First-principles data

Formula, Space group, Functional, Result
PbSrLi₂O₄, I4̄2m, rev-vdW-DF2, enthalpy of formation -1.92 eV per atom
Cr₂MnO₈, P1̄, r²SCAN+U, volume per atom 13.6 Å^3/atom